According to DFT (PBEsol), Si_P in AsNbPTa in Imm2, No. 44 (11.1% Si-doped) has a lattice constant a of 3.374 Å, a lattice constant b of 3.388 Å, a lattice constant c of 11.45 Å, a mean distance from the doped site to its 6 nearest neighbours of 2.571 Å and a change in volume per atom of 0.328 %.